First-principles data

- InGaZnO4 quenched into the amorphous state at 3 K ps⁻¹, Zn atom (bonded to 4 O; 1.87 Å from the defect) at an O vacancy (charge 0; the missing O was bonded to 1 Ga and 2 Zn; nearest metals Ga at 1.4 Å, Zn at 1.8 Å, Zn at 1.9 Å, Ga at 2.9 Å and Ga at 3.0 Å): HSE06 on r2SCAN geometries (remark: such values missed their lab check; a learned potential made the glass) quadrupole coupling C_Q of ⁶⁷Zn -12.5 MHz